{"formula": "Li4Sc3GaS8", "sg": "R-3m", "xc": "DFT (r2SCAN)", "calculated bandgap [eV]": 1.12}
{"formula": "Sc2(SeO4)3", "sg": "P21/c", "xc": "hybrid DFT (HSE06)", "calculated bandgap [eV]": 6.12}
{"formula": "Mg5Rh6Si", "sg": "Cmmm", "xc": "hybrid DFT (HSE06)", "calculated bandgap [eV]": 0.00}
{"formula": "LaGaBiSb", "sg": "C2221", "xc": "r2SCAN+rVV10", "calculated bandgap [eV]": 0.00}
{"formula": "BaNdZn3GaO7", "sg": "P63mc", "xc": "hybrid DFT (HSE06)", "remark": "4f levels left out", "calculated bandgap [eV]": 3.92}
{"formula": "KAuP2", "sg": "C2/c", "xc": "hybrid DFT (HSE06)", "calculated bandgap [eV]": 0.86}
{"formula": "BaBi2Te4", "sg": "Cmcm", "xc": "r2SCAN+rVV10", "calculated bandgap [eV]": 0.74}
{"formula": "Mn2SnCl6", "sg": "P-31m", "xc": "r2SCAN+U+rVV10", "calculated bandgap [eV]": 3.48}
{"formula": "Ba2AtBr3", "sg": "P-4m2", "xc": "hybrid DFT (HSE06)", "calculated bandgap [eV]": 4.63}
{"formula": "NbRh5Pt6", "sg": "Immm", "xc": "hybrid DFT (HSE06)", "calculated bandgap [eV]": 0.00}
{"formula": "C15H26O3S", "sg": "P1", "xc": "hybrid DFT (HSE06)", "calculated bandgap [eV]": 5.86}
{"formula": "CoZr3Se6", "sg": "R-3", "xc": "DFT (r2SCAN)", "calculated bandgap [eV]": 0.00}
{"formula": "C13H12N4O", "sg": "P21", "xc": "hybrid DFT (HSE06)", "calculated bandgap [eV]": 4.54}
{"formula": "NaCr5S8", "sg": "Cm", "xc": "hybrid DFT (HSE06)", "calculated bandgap [eV]": 1.93}
{"formula": "(NH4)2Ni(H2P2O7)2·2H2O", "sg": "P-1", "xc": "hybrid DFT (HSE06)", "calculated bandgap [eV]": 6.20}
{"formula": "Ti5CrRu6", "sg": "Immm", "xc": "DFT (r2SCAN)", "calculated bandgap [eV]": 0.00}
{"formula": "C15H15NO2", "sg": "P-1", "xc": "hybrid DFT (HSE06)", "calculated bandgap [eV]": 2.35}
{"formula": "CsRuP2O7", "sg": "C2", "xc": "hybrid DFT (HSE06)", "calculated bandgap [eV]": 2.54}
{"formula": "Pt2MnGa", "sg": "P4/mmm", "xc": "DFT (r2SCAN)", "calculated bandgap [eV]": 0.00}
{"formula": "Li2TaNbS4", "sg": "P-6m2", "xc": "hybrid DFT (HSE06)", "calculated bandgap [eV]": 1.09}
{"formula": "AgV2(PO4)3", "sg": "R-3c", "xc": "hybrid DFT (HSE06)", "calculated bandgap [eV]": 2.42}
{"formula": "Ba3Au3In8", "sg": "Immm", "xc": "DFT (r2SCAN)", "calculated bandgap [eV]": 0.00}
{"formula": "C4H16I4N2O2Sn", "sg": "P21/c", "xc": "hybrid DFT (HSE06)", "calculated bandgap [eV]": 1.56}
{"formula": "Cs2Sr(N3)4", "sg": "Cmcm", "xc": "DFT (r2SCAN)", "calculated bandgap [eV]": 4.37}
{"formula": "K3PbCd2F9", "sg": "P-3m1", "xc": "hybrid DFT (HSE06)", "calculated bandgap [eV]": 4.69}
{"formula": "KTlF4", "sg": "P31", "xc": "hybrid DFT (HSE06)", "calculated bandgap [eV]": 4.36}
{"formula": "NiCuSn2", "sg": "Pmma", "xc": "DFT (r2SCAN)", "calculated bandgap [eV]": 0.00}
{"formula": "CsRbHfO3", "sg": "Cmcm", "xc": "hybrid DFT (HSE06)", "calculated bandgap [eV]": 4.82}
{"formula": "CaCoF5", "sg": "C2/m", "xc": "hybrid DFT (HSE06)", "calculated bandgap [eV]": 4.51}
{"formula": "Ba3Cu2O5", "sg": "Immm", "xc": "hybrid DFT (HSE06)", "calculated bandgap [eV]": 2.28}
{"formula": "Ba2CaGa2", "sg": "R-3m", "xc": "DFT (r2SCAN)", "calculated bandgap [eV]": 0.00}
{"formula": "BaSrSb2", "sg": "Cm", "xc": "hybrid DFT (HSE06)", "calculated bandgap [eV]": 0.00}